First-principles data

r²SCAN predicts that orthorhombic strontium metavanadate (001) in Pnma (terminated by O over O and VO) has a calculated surface bandgap E_g of 2.65 eV.

r²SCAN predicts that trigonal Ca1 O8 Zn7 (11-20) in P3m1 (terminated by half a plane of Zn4O2 over O) has a calculated surface bandgap E_g of 1.55 eV.

r²SCAN predicts that the (001) surface of LiCuVO4 in Imma (ending in half a plane of Li over 2 O) has a calculated surface bandgap E_g of 1.08 eV.

r2SCAN+rVV10 predicts that tetragonal Ag2 Ba1 Se4 Si1 (001) in I-42m (terminated by half a plane of Ag over 2 Se) has a calculated surface bandgap E_g of 0.67 eV.